Calculated properties

[PBE0-D3(BJ)//ωB97X-D3(BJ)] gas-phase dissociative electron attachment e⁻ + ZnMe(SMe) → ZnMe⁻ + SMe (remark: not checked against measurements): thermochemical threshold energy at 0 K = 2.55 eV
[ωB97M-V//ωB97X-D3(BJ)] gas-phase electron-impact dissociative ionization e + TaH2F2 → TaH2F⁺ + F + 2e (remark: not checked against measurements): thermochemical threshold energy at 0 K = 14.56 eV
[CCSD(T)//ωB97X-D3(BJ)] gas-phase negative ion formation via e⁻ + GaH3(NH3) → GaH2(NH3) + H⁻ (remark: not checked against measurements): thermochemical threshold energy at 0 K = 2.85 eV
[CCSD(T)//ωB97X-D3(BJ)] the gas-phase ion-pair formation e⁻ + CCl → C⁺ + Cl⁻ + e⁻ (remark: not checked against measurements): thermochemical threshold energy at 0 K = 11.75 eV
[r2SCAN-D4//ωB97X-D3(BJ)] SiCl3⁻ formation from gaseous Si3Cl8 by electron-induced ion-pair dissociation, leaving Si(SiCl3)Cl2⁺, parent molecule: octachlorotrisilane (remark: not checked against measurements): thermochemical threshold energy at 0 K = 7.87 eV
[ωB97M-V//ωB97X-D3(BJ)] gas-phase dissociative electron attachment e⁻ + n-C3F7I → CF3CF2CFI⁻ + F, parent molecule: heptafluoro-1-iodopropane (remark: not checked against measurements): thermochemical threshold energy at 0 K = 2.48 eV
[PBE0-D3(BJ)//ωB97X-D3(BJ)] gas-phase dissociative electron attachment e⁻ + SiHEt2 → SiEt2 + H⁻ (remark: not checked against measurements): thermochemical threshold energy at 0 K = 2.29 eV
[B2GP-PLYP-D3(BJ)//ωB97X-D3(BJ)] gas-phase dissociative electron attachment e⁻ + GeMe3Et → GeMe3 + C2H5⁻ (remark: not checked against measurements): thermochemical threshold energy at 0 K = 3.59 eV
[r2SCAN-D4//ωB97X-D3(BJ)] gas-phase electron-impact dissociative ionization e + SiClI3 → SiClI2⁺ + I + 2e (remark: not checked against measurements): thermochemical threshold energy at 0 K = 10.24 eV
[PBE0-D3(BJ)//ωB97X-D3(BJ)] gas-phase dissociative electron attachment e⁻ + Cu(OH)(Me-amd) → Cu(OH)⁻ + Me-amd, Me-amd: N,N'-dimethylacetamidinato (remark: not checked against measurements): thermochemical threshold energy at 0 K = 1.76 eV
[ωB97M-V//ωB97X-D3(BJ)] gas-phase ion-pair formation e⁻ + GeMe3(NEtMe) → GeMe3⁻ + NEtMe⁺ (rearranged) + e⁻ (remark: not checked against measurements): thermochemical threshold energy at 0 K = 7.16 eV
[B2GP-PLYP-D3(BJ)//ωB97X-D3(BJ)] gas-phase dissociative electron attachment e⁻ + Mo(cod)(CO)4 → Mo(cod)(CO)3⁻ + CO, cod: 1,5-cyclooctadiene (remark: not checked against measurements): thermochemical threshold energy at 0 K = 0.19 eV
[B2GP-PLYP-D3(BJ)//ωB97X-D3(BJ)] the gas-phase dissociative electron attachment e⁻ + Cu(OH)(dmap) → Cu(dmap) + OH⁻, dmap: 1-dimethylamino-2-propoxo (remark: not checked against measurements): thermochemical threshold energy at 0 K = 1.00 eV
[B2GP-PLYP-D3(BJ)//ωB97X-D3(BJ)] gas-phase dissociative electron attachment e⁻ + Ge(allyl)Me3 → Ge(allyl)Me2⁻ + CH3 (remark: not checked against measurements): thermochemical threshold energy at 0 K = 1.99 eV
[PBE0-D3(BJ)//ωB97X-D3(BJ)] gas-phase dissociative ionization e⁻ + ZnMe(CF3) → ZnMe + CF3⁺ + 2 e⁻ (remark: not checked against measurements): thermochemical threshold energy at 0 K = 12.11 eV
[r2SCAN-D4//ωB97X-D3(BJ)] gas-phase dissociative electron attachment e⁻ + GaCl2(SMe) → GaCl(SMe) + Cl⁻ (remark: not checked against measurements): thermochemical threshold energy at 0 K = 0.61 eV
[B2GP-PLYP-D3(BJ)//ωB97X-D3(BJ)] gas-phase electron-impact dissociative ionization e + GeO(OH) → Ge(OH)⁺ + O + 2e (remark: not checked against measurements): thermochemical threshold energy at 0 K = 10.75 eV
[PBE0-D3(BJ)//ωB97X-D3(BJ)] the gas-phase ion-pair formation e⁻ + HNEt2 → NHEt⁺ (rearranged) + C2H5⁻ + e⁻, parent molecule: diethylamine (remark: not checked against measurements): thermochemical threshold energy at 0 K = 9.09 eV
[PBE0-D3(BJ)//ωB97X-D3(BJ)] gas-phase dissociative electron attachment e⁻ + InMe2(SMe) → InMe(SMe)⁻ + CH3 (remark: not checked against measurements): thermochemical threshold energy at 0 K = 0.80 eV
[B2GP-PLYP-D3(BJ)//ωB97X-D3(BJ)] gas-phase negative ion formation via e⁻ + MoO2Br → MoOBr + O⁻ (remark: not checked against measurements): thermochemical threshold energy at 0 K = 5.13 eV
[B2GP-PLYP-D3(BJ)//ωB97X-D3(BJ)] the gas-phase dissociative electron attachment e⁻ + Ta(SiMe3)F4 → Ta(SiMe3)F3⁻ + F (remark: not checked against measurements): thermochemical threshold energy at 0 K = 4.99 eV
[B2GP-PLYP-D3(BJ)//ωB97X-D3(BJ)] gas-phase reaction e + SiF2ClBr → SiFClBr + F⁺ + 2e (remark: not checked against measurements): thermochemical threshold energy at 0 K = 23.98 eV
[B2GP-PLYP-D3(BJ)//ωB97X-D3(BJ)] GeH3⁻ + Cl dissociation channel of electron attachment to an isolated GeH3Cl molecule (remark: not checked against measurements): thermochemical threshold energy at 0 K = 2.55 eV
[B2GP-PLYP-D3(BJ)//ωB97X-D3(BJ)] the gas-phase dissociative electron attachment e⁻ + Se(SH)2 → Se(SH)⁻ + SH (remark: not checked against measurements): thermochemical threshold energy at 0 K = 0.20 eV